CH₂NCH₂_ads on copper (111) by rev-vdW-DF2 => shortest adsorbate-to-substrate C–Cu bond distance 2.11 Å, shortest adsorbate-to-substrate N–Cu bond distance 2.05 Å, longest intra-adsorbate C-H bond length 1.10 Å, C-N bond length of the adsorbed species 1.36 Å